Simulation summary

MS0 run on CaLiCl3 (space group #161) finished: E_form = -2.33 eV per atom